Calculated properties

With r2SCAN, we obtain for Ta3C2As (P63/mmc) an optical reflectivity R at 450 nm of 60 %, an optical reflectivity R at 550 nm of 62 %, an optical reflectivity R at 633 nm of 65 % and an optical reflectivity R at 650 nm of 65 %.

Calculations on YFeAl11 (C2/m) with r2SCAN yield an Y 4d electron count per atom (filled states) of 2.3, a centroid of the occupied Y 4d PDOS (EF = 0) of -2.59 eV, a Fe 3d electron count per atom (filled states) of 7.0, a centroid of the occupied Fe 3d PDOS (EF = 0) of -2.18 eV, an Al 3p electron count per atom (filled states) of 2.1 and a centroid of the occupied Al 3p PDOS (EF = 0) of -4.35 eV.

With r2SCAN, we obtain for α-Bi(SeO3)Cl a Cl 3p electron count per atom (filled states) of 5.5, a band center ε_3p − E_VBM of occupied Cl states of -1.53 eV, an O 2p electron count per atom (filled states) of 4.9 and a band center ε_2p − E_VBM of occupied O states of -2.52 eV.

Calculations on SrPdSn3 (I4mm) with r2SCAN yield a Pd 4d electron count per atom (filled states) of 9.4, a centroid of the occupied Pd 4d PDOS (EF = 0) of -3.60 eV, a Sn 5s electron count per atom (filled states) of 1.6, a centroid of the occupied Sn 5s PDOS (EF = 0) of -7.27 eV, a Sn 5p electron count per atom (filled states) of 2.8 and a centroid of the occupied Sn 5p PDOS (EF = 0) of -3.01 eV.